First-principles data

[r2SCAN ΔSCF] InGaZnO4 (indium gallium zinc oxide) (P2/m, monoclinic), (F_O + N_O) complex, Ga and Zn ordered in rows, charge 0, on the O site with 2 Ga at 1.88 to 2.15 Å and 2 Zn at 1.97 Å and the O site with 2 Ga at 1.89 to 1.90 Å and 2 Zn at 1.99 to 2.34 Å, atom: Ga with 1 N at 1.90 Å and 4 O at 1.90 to 2.32 Å, 1.9 Å from the defect (remark: such values missed their lab check, which had only other elements): Ga 2p binding energy shift with respect to the pristine bulk = -0.41 eV, initial-state term of ΔEB(Ga 2p) (defective minus perfect crystal) = -0.26 eV, final-state contribution to the Ga 2p core-level shift relative to the perfect crystal = -0.15 eV